Computed values

CH<sub>3</sub>C(CH<sub>2</sub>)(CH<sub>3</sub>)NH<sub>2</sub>(ads) → CH<sub>3</sub>C(CH<sub>2</sub>)CH<sub>3</sub>(ads) + NH<sub>2</sub>(ads) on Cu(111)
functional: r²SCAN+rVV10//rev-vdW-DF2
remark: not checked against measurements
reaction energy with each species adsorbed separately: 0.04 eV

the gas-phase dissociative ionization e⁻ + BCl(NEt2) → B(NEt2) + Cl⁺ + 2 e⁻
functional: r²SCAN-D4//ωB97X-D3(BJ)
remark: not checked against measurements
0 K thermochemical limit for the reaction: 17.17 eV

W2OsB2 in Pnnm, r2SCAN structure, axes c < a < b
functional: r²SCAN with spin–orbit coupling
specific Sharvin conductance, (001) plane: 0.582 ×10¹⁵ S/m²
specific Sharvin conductance, (100) plane: 0.338 ×10¹⁵ S/m²
specific Sharvin conductance, (010) plane: 0.404 ×10¹⁵ S/m²
specific Sharvin conductance, (110) plane: 0.375 ×10¹⁵ S/m²
specific Sharvin conductance, (101) plane: 0.548 ×10¹⁵ S/m²
specific Sharvin conductance, (011) plane: 0.566 ×10¹⁵ S/m²

the reaction Rh(CH2CHCH2)* → Rh* + CH2CHCH2* on Al/Rh-terminated RhAl(110)
functional: optB88-vdW//rev-vdW-DF2
remark: the same calculation in rev-vdW-DF2 missed its lab check; DFT didn't follow the whole path
forward activation barrier from the adsorbed reactant: 1.02 eV

decomposition of *CNC(CH₂)NC to *CH₂CNC and *CN on CH-modified Ru(0001) (CH coverage 7.9 nm⁻²), slab area 1.02 × 10⁻¹⁴ cm² per cell
functional: harmonic transition-state theory on rev-vdW-DF2
remark: this method missed its lab check on clean surfaces' barriers; the layer rearranges into a lower form than its reference; the layer has a lower arrangement that the search missed; counts from the reactant's rearranged layer
log10 k<sub>f</sub>(200 °C) in s⁻¹: 1.2
log10 k<sub>f</sub>(300 °C) in s⁻¹: 3.4
log10 k<sub>f</sub>(400 °C) in s⁻¹: 5.0
log10(k<sub>rev</sub>/s⁻¹) at 300 °C, per site at unit coverages: 3.5

HfSiO4 in I41/amd, P on O's site
functional: DD-RSH-CAM
remark: this method missed its lab check
charge-state transition level (1+/0) referenced to the VBM: 4.52 eV
charge-state transition level (1+/0) under the CBM: 4.34 eV
charge-state transition level (0/1-) referenced to the VBM: 5.16 eV
charge-state transition level (0/1-) under the CBM: 3.70 eV

HfO<sub>2</sub>(-111) (monoclinic, hydroxylated, 2.3 terminal OH nm⁻² + 2.3 bridging OH nm⁻²), N atom (in C2H7HfNO; bonded to 2 C and Hf, and to Hf of the surface) of the adsorbed product of the step (O)2Hf(NMe2)2* + H2O → (O)2Hf(NMe2)(OH)* + HNMe2 (earlier: Hf(NMe2)4 binds at O-H and loses NMe2 as HNMe2, then the grafted group loses NMe2 as HNMe2 to another O-H), coverage 0.76 per nm²
functional: PBEsol ΔSCF on r²SCAN+rVV10 geometries
remark: its lab check passed, but had no case like this; the product may have lower forms
N 1s binding energy (referenced to the vacuum level of the adsorbate-free surface, calibrated to one measured line): 403.40 eV

amorphous Ga2O3, Ga atom (bonded to 5 O; 2.51 Å from the defect) at interstitial H (charge -1; as a hydroxyl; nearest metals Ga at 2.5 Å, Ga at 2.5 Å, Ga at 2.8 Å, Ga at 3.0 Å and Ga at 3.0 Å)
functional: LAK on r²SCAN geometries
remark: such values missed their lab check; a learned potential made the glass; metals trap two of the electrons, and in HSE06 such forms are almost never as stable as charge +1; includes a lasting rearrangement of the glass
quadrupole interaction constant C_Q of the ⁷¹Ga nucleus: -19.5 MHz

alpha-quartz SiO<sub>2</sub> in P3<sub>2</sub>21, C<sub>Si</sub>–Ge<sub>Si</sub> complex, charge -1, spin 1/2, about C1 symmetry, nucleus: O with 1 C at 1.32 Å and 1 Ge at 2.00 Å, 2.0 Å from the atom with the most spin
functional: PBEsol on HSE06 geometries
remark: this charge is never the stable one
¹⁷O isotropic hyperfine coupling constant: -124 MHz
oxygen-17 anisotropic hyperfine constant b, defined by A∥ = a + 2b: -31.7 MHz
electric quadrupole interaction constant eQV_zz/h of O-17: -8.48 MHz
Voronoi spin population of the atom: 0.190 electrons

the reaction WO2Cl2* + Si* → WO2Cl* + SiCl* on W(110)
functional: rev-vdW-DF2
remark: this method missed its lab check; a pose with a barely broken bond is lower
E<sub>TS</sub> − E<sub>IS</sub>, with the reactants adsorbed separately as the initial state: 0.58 eV

reaction MoO2Cl2(g) + 5 SiH2I2(g) → MoSi2(s) + SiCl2(g) + 2 SiO(g) + 5 H2(g) + 5 I2(g)
functional: ωB97M-V with measured sublimation enthalpies and rev-vdW-DF2's formation energy of the solid
remark: this method missed its lab check
enthalpy change of the reaction at 298 K: 6.80 eV

clean TiN(100) surface, reaction Ru(tmm)(CO)3 → C7H5O3Ru* + H* (by C-H scission, with the H going to the surface's N; Ru(tmm)(CO)3 = tricarbonyl(trimethylenemethane)ruthenium), 1.16 nm² cell
functional: RPBE//r²SCAN+rVV10
remark: r2SCAN+rVV10 missed its lab check on barriers
transition-state energy relative to the adsorbed state: 1.25 eV
transition-state energy relative to the separated reactants: 1.87 eV

bcc Mo(110) / Sc-terminated CrB-type ScSi(010) junction, listed from the bottom up, matched at 12:6 surface cells, strained by up to 1.7%, close-packed rows parallel
functional: r²SCAN
remark: this method missed its lab check; an idealized interface
Mo/ScSi work of adhesion, Mo lower and ScSi upper: 2.56 J m⁻²

gaseous InH2(OH), name: dihydrido(hydroxo)indium
functional: ωB97X-D3(BJ)
Hirshfeld charge on In: 0.57 e
lowest Hirshfeld charge of any monatomic H ligand on the In centre: -0.13 e
highest Hirshfeld charge on a terminal H atom bonded to the central In: -0.12 e
hydroxo ligand Hirshfeld charge q(OH): -0.31 e

gas-phase reaction Hf(NMe2)2(OH)2 → Hf(NMe2)(OH)2 + NMe2
functional: PBE0-D3(BJ)
remark: not checked against measurements
bond strength as the dissociation enthalpy at T = 298 K: 358.1 kJ mol⁻¹
entropy of reaction at 298 K and 1 bar: 171 J/(mol K)

ligand-exchange equilibrium [Si(OH)<sub>4</sub>] + C<sub>2</sub>H<sub>5</sub>NO<sub>2</sub> ⇌ [Si(C<sub>2</sub>H<sub>4</sub>NO<sub>2</sub>)(OH)<sub>3</sub>] + H<sub>2</sub>O in water, ligand, in any protonation state: glycinate
functional: PBE0-D3(BJ)/SMD//B3LYP-D4 with no outer waters
remark: not checked against measurements, and ωB97M-V/SMD's mean absolute error on binding constants is 8.1 log units
logarithm of the equilibrium constant (log_10 K) at 25 °C: -5.0